Computed values

Cu(111) (clean surface), full inhibitor layer of acetic acid (bound by AcOH → C2H3O2* + ½ H2), A = 1.48 nm², θ = 6.7 molecules nm⁻² by optB88-vdW//r2SCAN+rVV10 (remark: r2SCAN+rVV10 missed its lab check on layers' densities and losses) => mean energy of reaction per molecule -0.72 eV, energy change on re-adsorption of the most loosely bound inhibitor molecule -0.71 eV
bare TiN(100) slab, full inhibitor layer of 1-octanethiol (bound by OctSH → C8H17S* + ½ H2), A = 1.78 nm², θ = 5.6 molecules nm⁻² by RPBE//r2SCAN+rVV10 (remark: r2SCAN+rVV10 missed its lab check on layers' densities and losses; the layer may not be full) => mean energy of reaction per molecule 0.43 eV, energy change on re-adsorption of the most loosely bound inhibitor molecule 2.59 eV